When a (001) slab of HfBi [P4/nmm, No. 129] is calculated with r2SCAN+D4, the work function is 4.47 eV.

We ran DFT-r2SCAN on a (101) slab of LaCu2Ga8 [I4/mmm, No. 139] and found that its work function is 3.75 eV.

We ran DFT-r2SCAN on a (001) slab of KCaAu10 [Pmmm, No. 47] (same facet, different termination) and found that its work function is 3.24 eV.

We ran DFT-r2SCAN on a (110) slab of PbIn8O8 [Fm-3m, No. 225] and found that its work function is 4.59 eV.

When the (100) surface of WRu [P4/mmm] is calculated with DFT-r2SCAN, the work function is 4.22 eV.

When a (111) slab of TiW [Cmmm, No. 65] is calculated with DFT-r2SCAN, the work function is 4.63 eV.

We ran DFT-r2SCAN on the (10-13) surface of DyZrB4 [P6/mmm] and found that its work function is 3.10 eV.

When a (210) slab of Ba2HfTaO6 [Fm-3m, No. 225] is calculated with r2SCAN+rVV10, the work function is 1.98 eV.

When the (110) surface of rutile NbO2 [P42/mnm] is calculated with DFT-r2SCAN, the work function is 3.85 eV.

When a (111) slab of CaLuHf2N4 [P2/m, No. 10] is calculated with DFT-r2SCAN, the work function is 1.81 eV.

We ran DFT-r2SCAN on the (01-12) surface of MgWC2 [R-3m] and found that its work function is 4.69 eV.

When a (111) slab of Co7Ni8Ga [I4/mmm, No. 139] is calculated with DFT-r2SCAN, the work function is 4.95 eV.

When a (001) slab of calcium nickel nitride (CaNiN) [P42/mmc, No. 131] (ISPIN = 1) is calculated with DFT-r2SCAN, the work function is 2.05 eV.

When a (170) slab of YCuSi2 [Cmcm, No. 63] is calculated with r2SCAN+rVV10, the work function is 4.26 eV.

We ran DFT-r2SCAN on a (001) slab of iron diantimonide (FeSb2) [Pnnm, No. 58] and found that its work function is 4.44 eV.

When a (10-14) slab of CaZrSe2 [R-3m, No. 166] is calculated with DFT-r2SCAN, the work function is 2.76 eV.

We ran DFT-r2SCAN on the (111) surface of TiZn2In [P4/mmm] and found that its work function is 4.27 eV.

When a (21-31) slab of Sc2WB6 [P6/mmm, No. 191] is calculated with DFT-r2SCAN, the work function is 3.78 eV.

We ran DFT-r2SCAN on a (112) slab of CaIn5Pb2 [P4/mmm, No. 123] and found that its work function is 3.76 eV.

We ran DFT-r2SCAN on a (101) slab of Ir3Ge [I4/mcm, No. 140] and found that its work function is 4.98 eV.

We ran DFT-r2SCAN on the (100) surface of Li3Pd [Fm-3m] and found that its work function is 2.86 eV.

When a (20-21) slab of CaPd5 [P6/mmm, No. 191] is calculated with DFT-r2SCAN, the work function is 4.24 eV.

When a (3-1-21) slab of Fe8Sn [R-3, No. 148] is calculated with DFT-r2SCAN, the work function is 3.99 eV.

We ran DFT-r2SCAN on a (221) slab of L12 VRh3 and found that its work function is 4.62 eV.

When a (31-1) slab of Nb2V2C3 [C2/m, No. 12] is calculated with DFT-r2SCAN, the work function is 3.96 eV.

We ran DFT-r2SCAN on a (0001) slab of nickel(II) telluride (NiTe) [R-3m, No. 166] (ISPIN = 1) and found that its work function is 4.68 eV.

When a (100) slab of Sc3TcC4 [Immm, No. 71] is calculated with DFT-r2SCAN, the work function is 3.33 eV.

When a (112) slab of NdPdSb2 [P4/nmm, No. 129] is calculated with DFT-r2SCAN, the work function is 4.19 eV.

We ran DFT-r2SCAN on a (103) slab of SrRh2Sb2 [P4/nmm, No. 129] and found that its work function is 3.87 eV.

When a (102) slab of ScTaB4 [Immm, No. 71] is calculated with DFT-r2SCAN, the work function is 4.14 eV.

We ran r2SCAN+rVV10 on a (001) slab of Na2PdH2 [I4/mmm, No. 139] and found that its work function is 1.73 eV.

We ran DFT-r2SCAN on a (101) slab of ScTi2Ru3 [P4/mmm, No. 123] and found that its work function is 3.66 eV.